Calculations on a substitutional N impurity at the O site (N_O) in α-quartz silicon dioxide [P3₂21] (spin magnetic moments of 2 and 1 μB in charge states +1 and 0, respectively) with DD-r²SCAN (remark: such values missed their lab check) yield a vertical emission energy for radiative capture of an electron by the defect in charge state +1 of 5.77 eV, a vertical optical ionization energy, electron to the conduction band, initial charge state 0 of 9.11 eV, a vertical PL energy, valence band hole captured by the defect at q = 0 of 1.47 eV and an E_abs for hole photoemission to the valence band from q = +1 (vertical) of 4.81 eV.
With LAK on r²SCAN geometries, we obtain for a Ga atom (bonded to 4 O at 1.83 to 1.93 Å) in amorphous InGaZnO4 of low density (4.75 g/cm³) (defect-free, quenched sample 3) (remark: such values missed their lab check; a learned potential made the glass; the sign means little, as η is near 1) a NQCC C_Q for Ga-71 of 23.0 MHz.
With RPBE//rev-vdW-DF2, we obtain for the surface reaction CH₃NC(CH₃)O_ads → CH₃C(O)NCH₂_ads + H_ads on single-crystal Rh(111) an activation energy (E_a) relative to the adsorbed reactant state of 0.93 eV.
Calculations on the elementary step CH₃NH* → CH₂NH* + H* at the Co/Si-terminated (110) surface of CoSi₂ with r²SCAN+rVV10//rev-vdW-DF2 (remark: not checked against measurements) yield a ΔE_rxn (species adsorbed separately) of 0.40 eV.
Calculations on Ge in an interstitial position (Geᵢ) in silicon (net spin moment: 1 μB for charge +1, 0 μB for charge 0, metastable defect configuration for charge +1) with DD-r²SCAN + one-dimensional multiphonon theory with HSE06 coupling (remark: one charge is never the lowest (negative U); one vibration describes it poorly; from an extrapolated curve; other routes probably dominate; such values missed their lab check badly, and real capture can be far faster) yield an electron trapping cross-section at 300 K, direct multiphonon mechanism, trap charge +1 before capture of 3.4e-19 cm².
Calculations on AlH₂(CH₃O)(ads) → AlH₂(ads) + CH₃O(ads) on Al₃Ta(110) with Al termination with harmonic transition-state theory on optB88-vdW//rev-vdW-DF2 (remark: the same calculation in rev-vdW-DF2 missed its lab check on barriers) yield a log₁₀ of the forward rate constant k_f (s⁻¹) at 200 °C of 6.2, a log₁₀ of the forward rate constant k_f (s⁻¹) at 300 °C of 7.6, a log₁₀ of the forward rate constant k_f (s⁻¹) at 400 °C of 8.5 and a log10 γ at 300 °C, γ = reaction probability per gas-surface collision of 0.0.
With r²SCAN, we obtain for an In atom (bonded to 5 O; to 6 O without the defect; 2.35 Å from the defect) at an O vacancy holding one H (charge +1; as H on metal; the missing O was bonded to 3 In; nearest metals In at 2.1 Å, In at 2.2 Å, In at 2.3 Å, In at 3.5 Å and In at 3.8 Å) in amorphous 10:1:1 indium-gallium-zinc oxide (remark: not checked against measurements; a learned potential made the glass; without the cell's charged background, about 0.2 eV higher per unit of positive charge; with the core hole its sign may differ) an initial-state In 1s core-level binding energy shift relative to the In average in the defect-free film of -0.19 eV and an initial-state In 1s core-level binding energy shift relative to the same atom in the defect-free structure of 0.54 eV.
With binary-encounter-Bethe (BEB) theory on Hartree-Fock orbitals with an ωB97M-V threshold, we obtain for gaseous SiF2(OH) (name: difluoro(hydroxo)silicon) (remark: not checked against measurements) a peak value of the total electron ionisation cross-section Q_ion of 5.85 Å² and an electron energy at the ionization cross section maximum of 104 eV.
With PBE0-D3(BJ), we obtain for gaseous GeCl2(OMe2) a dipole moment μ of 4.85 D, a HOMO level of -7.34 eV, a calculated E_gap (HOMO-LUMO) of 6.20 eV, a ZPE correction to the electronic energy of 221.5 kJ/mol, an entropy at 298 K and standard pressure of 413 J/(mol K) and a calculated harmonic wavenumber of the strongest IR absorption band of 343 cm^-1.
Calculations on the Cu impurity on the (110) surface of tungsten [Im3̄m] ((5 4 1̄) vicinal without reconstruction, 11.6 Å wide terraces separated by steps running along [11̄1], Cu–Cu spacing 8.2 Å parallel to the steps, with respect to Cu replacing an outermost-layer W atom midway between steps) with GGA-PBEsol (remark: not checked against measurements) yield a site energy for substitution of a step-edge W atom of -0.47 eV, a site energy for substitution of a top-layer W atom at the foot of the step of 0.69 eV, a site energy as a step-attached adatom (extra W atom referenced to the bulk) of -0.66 eV and a site energy as a terrace adatom (extra W atom referenced to the bulk) of -0.12 eV.
Calculations on the gas-phase dissociation SbMe3⁺ → SbMe2⁺ + CH3 with ωB97M-V//ωB97X-D3(BJ) (remark: not checked against measurements) yield a 0 K dissociation energy of 2.12 eV.
With scalar-relativistic r²SCAN, we obtain for an isolated neutral P–Te atom pair (lowest-energy electronic state found) an excitation energy from the lowest to the next electron configuration found at 0.3 Å of 0.92 eV, an excitation energy from the lowest to the next electron configuration found at 0.35 Å of 0.37 eV, an excitation energy from the lowest to the next electron configuration found at 0.4 Å of 0.25 eV, an excitation energy from the lowest to the next electron configuration found at 0.5 Å of 0.27 eV, an excitation energy from the lowest to the next electron configuration found at 0.6 Å of 0.31 eV and an excitation energy from the lowest to the next electron configuration found at 0.9 Å of 0.95 eV.
Calculations on Ge substituting for Ga, with H added, near the a-Al₂O₃/a-InGa₃Zn₂O₈ interface (d_int = 2.1 Å (in a-InGa₃Zn₂O₈, from interface #1)) with r²SCAN (remark: one site in one model; this method missed its lab check) yield a bond length O-H (q = +2) of 1.002 Å, a ν̃_harm(O-H), charge state +2 of 2989 cm^-1, an O-H stretch wavenumber with anharmonic correction, charge +2 of 2571 cm^-1, a harmonic O-D stretch wavenumber at charge state +2 of 2176 cm^-1 and an anharmonic O-D stretching frequency, charge state +2 of 1960 cm^-1.
With rev-vdW-DF2, we obtain for HCl adsorbed on Al/Ni-terminated NiAl(110) a ΔZPVE on adsorption of 0.01 eV, a total net Bader charge summed over the adsorbate atoms of -0.11 e, an adsorbate-induced work function change, one adsorbate per 0.94 nm² of 0.48 eV and a wavenumber of the stiffest harmonic adsorbate mode of 2355 cm^-1.
Calculations on the N-N pair (N_O–N_O) in monoclinic gallium(III) oxide (charge +1, spin 1/2, on the O site with 3 Ga at a mean 1.87 Å and the O site with 3 Ga at a mean 1.87 Å, about C2h symmetry, nucleus: Ga with 6 O at 1.91 to 2.12 Å, 4.35 Å from the atom with the most spin, mean of 4 alike) with PBEsol on HSE06 geometries (remark: this charge is never the stable one; the isotropic part lacks core polarization) yield a gallium-69 contact hyperfine constant of -3.46 MHz and a Ga-69 dipolar hyperfine constant A_dip (A∥ = A_iso + 2A_dip) of 0.17 MHz.
With ωB97M-V without VV10//ωB97X-D3(BJ), we obtain for gaseous GaH3(NMe3) (name: trihydrido(trimethylamine)gallium) a molecular dipole moment of 4.73 D.
With LC-ωPBE-D3(BJ)/SMD//B3LYP-D4 with no outer waters, we obtain for the reaction of [Ti(H₃SiO₄)(OH)₃(H₂O)₂] with H₄SiO₄ in water to give [TiO(H₃SiO₄)₂(H₂O)₃] and H₂O (ligand, in any protonation state: silicate) (remark: not checked against measurements, and ωB97M-V/SMD's mean absolute error on binding constants is 8.1 log units) a log K_eq at 25 °C of 1.9.
Calculations on ZrO₂:Sr (monoclinic P21/c, 6.25 cat.% Sr, compensating V_O at 3.12% of O sites, dopants sequentially filling adjacent cation planes ⊥ polar-phase c axis) (fully relaxed Zr₃₀Sr₂O₆₂ supercell) with GGA-PBEsol (remark: not checked against measurements) yield an E − E_Pca2_1 of -39.0 meV per formula unit.
Calculations on antipolar orthorhombic (Pbca) Hf0.5Zr0.5O2 with W on 12.5% of the cation sites and compensating vacancies on 6.25% of the cation sites (stress-free, one quasi-random Zr14Hf12W4O64 cell) with GGA-PBEsol (remark: not checked against measurements) yield a pseudocubic lattice parameter, shortest axis of 4.983 Å, a second-longest pseudocubic lattice parameter of 5.041 Å and a longest cell edge in the pseudocubic setting of 5.225 Å.
With r²SCAN+rVV10, we obtain for single V atom on freestanding pristine monolayer WS₂ in the 1H phase (at the energy maximum along the penetration reaction coordinate) an E_def of the sheet of 6.02 eV.
Calculations on the C-H pair (C_O–Hᵢ) in baddeleyite (zirconium dioxide) (0 charge state, spin-1/2, at the O site with 3 Zr neighbors at an average distance of 2.09 Å, near-C1 symmetry) with HSE (remark: this charge is never the stable one) yield an integrated spin density summed over all C sites of 0.69 electrons, an integrated spin density summed over all H sites of 0.06 electrons, an integrated spin density summed over all O sites of 0.17 electrons and an integrated spin density summed over all Zr sites of 0.08 electrons.
With LDA, we obtain for w-AlN with 33.3% Sc on the cation sublattice, ordered as complete columns parallel to c (fully relaxed Al₃₂Sc₁₆N₄₈ supercell) a longitudinal sound velocity v_33^D of 8.77 km/s.
With rev-vdW-DF2, we obtain for a parallel bilayer of H-MoTe2 in AbA AbA stacking (8 GPa out-of-plane compression, bottom-to-top site notation, anions capitalized) (remark: not checked against measurements; sensitive to the choice of valence shells) a total energy (enthalpy under pressure) referenced to AbA BcB stacking of 463.57 meV per unit cell and an interlayer distance between facing atomic planes of 3.537 Å.
Calculations on a substitutional Er impurity at the Ga site (Er_Ga) in gallium(III) nitride (uncharged defects, concentration 1×10^20 cm^-3) with HSE06 (partly with r²SCAN force constants) + T-matrix and Boltzmann transport (remark: the same calculation in r2SCAN missed its lab check; from a small supercell, whose images affect the defect strongly) yield a mode-averaged phonon-defect scattering rate at ν = 1 THz of 0.28 ns⁻¹, a mode-averaged phonon-defect scattering rate at ν = 1.5 THz of 2.1 ns⁻¹, a mode-averaged phonon-defect scattering rate at ν = 2 THz of 14 ns⁻¹, a mode-averaged phonon-defect scattering rate at ν = 3 THz of 220 ns⁻¹, a mode-averaged phonon-defect scattering rate at ν = 4 THz of 65 ns⁻¹ and a mode-averaged phonon-defect scattering rate at ν = 6 THz of 39 ns⁻¹.